{"formula": "CuSnPAs", "sg": "#24", "xc": "PBEsol", "calculated E_gap [eV]": 0.00}
{"formula": "SrRhO6Cl", "sg": "P312", "xc": "r²SCAN", "remark": "doubtful", "conduction-band effective mass [m0]": 2.46}
{"formula": "AuMnO2", "sg": "R-3m", "xc": "PBEsol+DMFT", "maximum PM-phase persistent d-shell moment [μB]": 3.922, "largest instantaneous d-shell magnetic moment [μB]": 3.997}
{"formula": "Mg₄Zn₃CdSe₈", "sg": "#5", "xc": "HSE06", "calculated E_gap [eV]": 2.85}
{"formula": "C7H7NO3Te", "sg": "P-1", "xc": "HSE06+D3", "calculated direct band gap [eV]": 2.695}
{"formula": "C₄H₁₀N₂O₄", "sg": "#56", "case": "-2% equibiaxial strain in (010)", "xc": "r2SCAN+D3(BJ)", "distance from oxygen to the furthest atom in its first coordination sphere [Å]": 1.267, "strain perpendicular to the (010) plane [%]": 1.478}
{"formula": "TaSiC₂", "sg": "#156", "case": "+1.6% equibiaxial strain in (0001)", "xc": "MS2", "calculated E_gap [eV]": 0.00}
{"formula": "LaPtSbO₆", "sg": "#149", "case": "(101̄0)-plane biaxial strain: -2.4%, cell clamped out of plane", "xc": "HSE06", "calculated E_gap [eV]": 4.34}
{"formula": "AuVF₆", "sg": "#148", "case": "at the lattice parameters of AgVF₆", "xc": "TM", "calculated E_gap [eV]": 0.60}
{"formula": "TiSe₅", "sg": "#63", "case": "-1.2% equibiaxial strain in (010)", "xc": "r2SCAN+D3(BJ)", "E_strain [meV per atom]": 3.295, "average in-plane stress (tensile positive) [GPa]": -1.739}
{"formula": "double perovskite Sr₂CoNbO₆", "sg": "#225", "xc": "LDA (VWN)", "remark": "doubtful", "orientationally averaged effective hole mass (harmonic average) [m0]": 2.942}
{"formula": "La8Pt2Se2TeS3", "sg": "C2/m", "case": "-1.5% biaxial strain in the (100) plane", "xc": "PBEsol", "volume [Å³/atom]": 26.2}
{"formula": "Sc₆TeSe₄", "sg": "#12", "xc": "PBEsol", "Debye temperature derived from elastic moduli [K]": 327.5}
{"formula": "CS2", "sg": "Pnma", "case": "at 0.5 GPa", "xc": "rVV10", "calculated E_gap [eV]": 2.44}
{"formula": "AgNa4Cl5", "sg": "Immm", "case": "on the lattice of KNa4Cl5", "xc": "r2SCAN+rVV10", "calculated E_gap [eV]": 3.18}
{"formula": "AuTaF6", "sg": "P42/mcm", "xc": "PBEsol", "formation energy per atom [eV/atom]": -2.43}
{"formula": "TiNbN", "sg": "#129", "xc": "optB86b-vdW", "formation energy per atom [eV/atom]": -1.24}
{"formula": "ZnPb₄Te₂Se₃", "sg": "#8", "xc": "PBEsol", "remark": "doubtful: the gap is so narrow that the bands may be inverted", "conduction-band effective mass [m0]": 0.24}
{"formula": "YScSe", "sg": "#129", "xc": "LAK", "electronic DOS in a window of about ±0.2 eV centered on the Fermi energy [states/eV per atom]": 0.724}
{"formula": "Ti₄AlGeC₂", "sg": "#187", "xc": "r²SCAN", "volume [Å³/atom]": 13.6}
{"formula": "CoTi₂Te₄", "sg": "#12", "xc": "optB88-vdW", "electronic DOS in a window of about ±0.2 eV centered on the Fermi energy [states/eV per atom]": 0.779}
{"formula": "AuAl₃In₂Se₈", "sg": "#81", "xc": "HSE06", "volume [Å³/atom]": 26.4}
{"formula": "InTi₄NiSe₈", "sg": "#216", "xc": "PBEsol+DMFT", "maximum PM-phase persistent d-shell moment [μB]": 0.387, "largest instantaneous d-shell magnetic moment [μB]": 1.573, "QP mass enhancement": 1.465}
{"formula": "TaMo₃", "sg": "#71", "case": "ε_[001] = -2%, uniaxial", "xc": "r²SCAN", "distance from tantalum to the furthest atom in its first coordination sphere [Å]": 2.782, "average strain perpendicular to the loading direction [%]": 0.663}
{"formula": "Ag₃BiSe₄", "sg": "#121", "xc": "PBEsol", "electronic DOS in a window of about ±0.2 eV centered on the Fermi energy [states/eV per atom]": 0.569}
{"formula": "ZrTiCu", "sg": "#65", "xc": "PBEsol", "Debye temperature derived from elastic moduli [K]": 362.6}
{"formula": "Zn₂Si₂P₃Bi", "sg": "#5", "xc": "M05", "calculated direct band gap [eV]": 2.099}
{"formula": "Rb2CsNbO4", "sg": "Ama2", "xc": "PBEsol", "volume [Å³/atom]": 24.8}
{"formula": "BaMn₂PSb", "sg": "#107", "case": "ferromagnetic (110) planes stacked antiferromagnetically", "xc": "MVS", "net magnetic moment μ [μB per atom]": 0.01}
{"formula": "Zn₅S₂Se₂Te", "sg": "#2", "xc": "HSE06", "calculated E_gap [eV]": 0.00}
{"formula": "YGe₂", "sg": "#141", "case": "(001)-plane biaxial strain: +2%, cell clamped out of plane", "xc": "PET-OMat-S (machine-learned potential)", "E_strain [meV per atom]": 8.571, "average in-plane stress (tensile positive) [GPa]": 3.012}
{"formula": "RuPtPdSi₃", "sg": "#99", "xc": "LDA", "formation energy per atom [eV/atom]": -0.40}